First-principles data

PET-OMAD-S (machine-learned potential) run on TaMo₃ (Fm3̄m) finished: mixing enthalpy (reference states: Mo and Ta, both in space group Im3̄m) = -103.5 meV/atom